DFT results

Task: estimate the DFT-LDA result for rutile TiO2 ((101) film clamped to the lattice of IrO2, space group P21/c) (remark: not checked against measurements).
Answer: strain energy relative to the stress-free cell 8.2 meV per formula unit, mean in-plane stress (positive if tensile) -3.0 GPa, strain imposed on the film's plane through the basal lattice constant (positive if tensile) -2.46 % and strain imposed on the film's plane through lattice constant c (positive if tensile) 7.55 %